HSE06 hybrid DFT predicts that the hydrogen vacancy (V$_\text{H}$) in C$_{9}$H$_{6}$CrO$_{3}$ (space group No. 11) has a transition level above valence band (0/-1) of 2.71 eV and a transition level below conduction band (0/-1) of 1.46 eV.

r2SCAN meta-GGA predicts that the (0001) surface of HoV6Sn6 (space group P6/mmm) (ending in half a plane of Sn over Sn) has an outer atoms move out from slab middle (Sn) of 0.08 Å.

r²SCAN with HSE06 band edges predicts that magnesium replacing yttrium (Mg$_\text{Y}$) in YBS$_{3}$O$_{12}$ (space group No. 15) (in the growth that favours it most) (remark: further charges may be stable) has a formation energy with Fermi level at valence band top (charge 0) of 1.60 eV and a formation energy with Fermi level at valence band top (charge -1) of 3.67 eV.

r2SCAN meta-GGA gives the (001) surface of Rh3IrGe4 (space group Pm) (ending in Ge over Rh, Rh, Ge, Ge and Ir) a work function of 4.55 eV.

HSE06 hybrid DFT gives a zinc-on-sulfur antisite defect (Zn$_\text{S}$) in ZnMgS$_{2}$ (space group No. 26) (site 2a at 0 0.17 0.39) (remark: further charges may be stable) a transition level above valence band (+2/+1) of 2.16 eV, a transition level below conduction band (+2/+1) of 1.72 eV, a transition level above valence band (+1/0) of 2.62 eV, a transition level below conduction band (+1/0) of 1.27 eV, a transition level above valence band (0/-1) of 3.44 eV and a transition level below conduction band (0/-1) of 0.44 eV.

HSE06 hybrid DFT predicts that a vacancy–gallium defect pair (V$_\text{Al}$–Ga$_\text{Al}$) in theta-Al$_{2}$O$_{3}$ (remark: Ga_Al–v_Al(-3) may not be converged; v_Al(-3) may not be converged) has a binding energy (positive if they attract) (Fermi level at mid-gap) of 0.13 eV and a binding energy (positive if they attract) (Fermi level at the conduction band's bottom) of 0.13 eV.

HSE06 hybrid DFT predicts that a selenium-on-boron antisite defect (Se$_\text{B}$) in AgBSe$_{2}$ (space group No. 122) has a transition level above valence band (+1/0) of 0.20 eV, a transition level below conduction band (+1/0) of 2.42 eV, a transition level above valence band (0/-1) of 0.92 eV, a transition level below conduction band (0/-1) of 1.70 eV, a transition level above valence band (-1/-2) of 1.77 eV and a transition level below conduction band (-1/-2) of 0.85 eV.

r²SCAN with HSE06 band edges predicts that fluorine replacing oxygen (F$_\text{O}$) in pyrochlore Hf$_{2}$La$_{2}$O$_{7}$ (space group No. 227) (site 48f at 0.42 0.12 0.12, in the growth that favours it most) has a formation energy with Fermi level at valence band top (charge +1) of -4.28 eV.

r2SCAN meta-GGA gives the TlLa$_{3}$C(111) surface (space group No. 221) (La$_{3}$Tl termination above C) a work function of 3.05 eV.

r2SCAN meta-GGA predicts that the (10-11) surface of SmAu3Al7 (space group R-3c) (ending in Al over AuAl and Sm and, on the other side, ending in Al over AuAl and Al) has a mean surface energy of 1.34 J/m² and a mean tensile surface stress averaged over directions of 0.3 N/m.

HSE06 hybrid DFT predicts that a silicon–boron defect pair (Si$_\text{As}$–B$_\text{Ga}$) in zinc-blende GaAs (space group No. 216) (remark: B_Ga–Si_As(-1) can rearrange into a lower defect) has a binding energy (positive if they attract) (B_Ga(0) + Si_As(-1) → B_Ga–Si_As(-1)) of 0.28 eV.

RPA+ on HSE06's orbitals predicts that hydrogen hopping between interstitial positions in orthorhombic Si$_{2}$N$_{2}$O (singly negative) (remark: this method missed its lab check) has a migration barrier (along [0 1 0]) of 0.95 eV.

r²SCAN with HSE06 band edges predicts that samarium replacing zinc (Sm$_\text{Zn}$) in Zn$_{4}$SeS$_{3}$ (space group No. 215) (in the growth that favours it most) has a formation energy with Fermi level at valence band top (charge +1) of -0.18 eV, a formation energy with Fermi level at valence band top (charge 0) of 2.81 eV and a formation energy with Fermi level at valence band top (charge -1) of 5.82 eV.

r²SCAN+rVV10 predicts that the (112) surface of Ag2HgGeTe4 (space group I-4) (ending in Te over Ag2HgGe, from the bulk band edges) has an electron affinity of 5.66 eV.

DD-RSH-CAM predicts that W on Zr's site in HfZrO4 (space group Cmmm) has an emission width at 300 K (hole capture at charge +1) of 0.80 eV.

r²SCAN+rVV10 with HSE06 band edges predicts that niobium replacing tungsten (Nb$_\text{W}$) in I-WCu$_{2}$S$_{4}$ (in the growth that favours it most) has a formation energy with Fermi level at valence band top (charge +1) of 1.46 eV, a formation energy with Fermi level at valence band top (charge 0) of 0.73 eV and a formation energy with Fermi level at valence band top (charge -1) of 1.52 eV.